First-principles data

GaAlPAs (11-20) surface (#156), 5.9 Å thick film / r2SCAN meta-GGA / surface energy σ: 0.8 J m-2
CaWO$_4$ (#88), Au replacing W, substitution level 1/8 / r2SCAN meta-GGA / energy of substitution: 14.2 eV
MoAl5 (P6322), Mn substituting for Al (site 1 of 3), 1 in 30 / r2SCAN meta-GGA / density of states N(E) averaged over approximately E$_F$ ± 0.4 eV: 0.244 states/eV per atom / near-E$_F$ spin polarization: 13.71 % / total spin moment per cell: 4.615 μB / highest spin magnetic moment among all atomic sites: 3.794 μB
BaHfAs2 (P63/mmc), neutral Hf vacancy, 32-atom cell / r2SCAN meta-GGA / average nearest-neighbor outward relaxation at the defect site: 0.049 Å / largest host-atom relaxation distance: 0.106 Å
Ga$_5$As$_4$Sb (#119) / SevenNet-0 (machine-learned potential) / C$_{44}$: 25.73 GPa / Poisson's ratio (Voigt–Reuss–Hill average): 0.314 / Vickers hardness (empirical model): 3.368 GPa / isotropic aggregate V$_P$: 3.999 km s⁻¹ / polycrystalline transverse sound velocity: 2.084 km s⁻¹ / θ$_D$ from the mean sound velocity: 237.7 K
CaSb2F12 (P-1), sheet, 1 layer / HISS+SOC / theoretical E$_g$ (direct): 8.936 eV
Co$_4$Pd$_3$ (#156) / DFT-LDA / density of states N(E) averaged over approximately E$_F$ ± 0.4 eV: 1.132 states/eV per atom / near-E$_F$ spin polarization: -62.97 % / highest spin magnetic moment among all atomic sites: 1.924 μB
V$_3$S$_4$ (010) surface (#12), 7.9 Å thick film / r2SCAN meta-GGA (remark: not the ground state; doubtful) / electron work function: 5.1 eV
Hf$_2$FePtSb$_2$ (#122), neutral antisite Pt on the Sb sublattice, 24-atom host supercell, chemical potentials taken from the elemental phases / r2SCAN+rVV10 / formation enthalpy: 1.6 eV
Pb4SnSSe4 (I4/m), (100) surface, 9.5 Å film / DFT-LDA (remark: doubtful: it includes the strain energy of another functional's geometry) / surface energy σ: 0.4 J m-2
KNa$_2$P (110) surface (#225), 10.1 Å thick film / HSE12s / theoretical E$_g$ (direct): 0.646 eV
MgCuIn$_4$ (#140), Li replacing Mg, substitution level 1/4 / DFT (PBEsol) (remark: doubtful) / density of states N(E) averaged over approximately E$_F$ ± 0.4 eV: 0.316 states/eV per atom
LiCl (10-10) surface (#194), 12.3 Å thick film / HSE12s / electron affinity (EA): 1.6 eV
Ti$_4$Nb$_4$Ir (110) surface (#139), 13.6 Å thick film / r2SCAN+SOC / electron work function: 4.8 eV
WMoSe$_2$Te$_2$ (#164), Sb replacing W, substitution level 1/6 / HSE06 hybrid DFT / theoretical HOMO-LUMO energy gap ΔE$_{HL}$: 0.000 eV
AuCu3Al2 (I41/amd) / EAM (force field) / atomic volume: 15 Å³ per atom